{"formula": "A-type lanthanum sesquioxide", "case": "H at an interstitial site next to a Si substitutional on La (Hᵢ–Si(La)), q = -2, point group C1", "xc": "PBEsol at r²SCAN's lattice", "remark": "the structure may be metastable in r2SCAN", "average H–La bond length over 2 bonds to the defect H [Å]": 2.495, "average Si–O bond length over 2 bonds to the defect Si [Å]": 1.736}
{"formula": "4H-SiC", "sg": "P63mc", "case": "B on C's site next to Be on Si's site, 4H polytype, charge -1, on the C site with 4 Si at 1.89 Å and the Si site with 4 C at 1.89 to 1.90 Å, atom: Be with 3 C at 1.80 Å, part of the defect", "xc": "DFT-r2SCAN", "ground-state Bader charge of Be [e]": 1.62}
{"formula": "monoclinic HfO2", "sg": "P21/c", "case": "C on O's site next to La on Hf's site, charge +3, at a 3-fold site of O, C1 symmetry, local vibrational mode: the 3rd highest of 3", "xc": "PBEsol at r²SCAN's lattice", "remark": "its lab check passed, but had no case like this; may lie within the host's longitudinal optical band", "vibrational frequency in the harmonic approximation [1/cm]": 828}
{"formula": "Hf(NMe2)4 adsorbed on bare WC(0001), ending in W", "case": "coverage 1.14 per nm², reacted: split into HfC8H23N4 (on W) and H (on W), 1 C-H bond opened", "xc": "r²SCAN+rVV10", "remark": "this method missed its lab check; other products may be lower", "reactive adsorption energy E_ads vs. gas-phase adsorbate (more negative = stronger binding) [eV]": -5.47}
{"formula": "β-Si₃N₄(101̄0) with NH₂ and NH coverages of 4.5 and 4.5 nm⁻²", "case": "band of the symmetric N-H stretch of hydrogen-bonded NH2 bonded to Si (2 modes per cell) at the reacting site before the step N-H* + SiMe3(NMe2) → N-SiMe3* + HNMe2, 1.3 nm² supercell", "xc": "HSE06-D3(BJ)", "mean length of the bonds involved in the stretch [Å]": 1.015}
{"formula": "transition state in the aqueous oxidation of the Si-H bond of Si(GeH3)3-H (a cluster model of SiGe) by H2SO5", "case": "3 further explicit waters, etchant at 1 mol/L, its parts already together, one-step oxidation; at this point: Si-O forms, H-O forms, Si-H breaks, O-O breaks and 2 H transfers", "xc": "B3LYP-D4/C-PCM", "distance between the central Si and the leaving H [Å]": 1.579, "imaginary frequency magnitude [1/cm]": 780, "Si-O distance (forming bond) [Å]": 2.942, "∠(incoming group···central atom–leaving group) [deg]": 10}
{"formula": "germanium (Ge)", "case": "lattice vacancy next to substitutional Bi (Va(Ge)–Bi(Ge)), at the measured lattice, charge -2, spin 1/2, about Cs symmetry, nucleus: Ge with 4 Ge at 2.45 to 2.46 Å, 4.24 Å from the atom with the most spin, mean of 2 alike", "xc": "PBEsol on HSE06 geometries", "remark": "probably depends on the cell's size; sensitive to the k-mesh", "integrated spin magnetization in the atom's Voronoi volume [electrons]": 0.016}
{"formula": "(101) surface of α-cristobalite SiO₂ with 4.9 Q³ silanols per nm²", "case": "reaction O-SiHCl2* + H2O2 → O-SiHCl(OOH)* + HCl (co-reactant's ligand exchange; following O-H* + SiHCl3 → O-SiHCl2* + HCl; the grafted Si is bonded to one O of the surface), 1.63 nm² surface cell", "xc": "HSE06-D3(BJ)//r²SCAN+rVV10", "calculated pre-reaction bandgap of the thin slab with surface states included [eV]": 7.79, "vacuum-aligned highest occupied eigenvalue of the initial slab [eV]": -9.00, "pre-reaction slab LUMO (vs. vacuum) [eV]": -1.21, "calculated thin-slab Eg at the TS including surface states [eV]": 5.86, "calculated E_gap (thin slab, incl. surface states, after reaction, any gas product removed) [eV]": 7.18, "post-reaction HOMO level of the slab relative to E_vac (any gaseous by-product removed) [eV]": -8.54}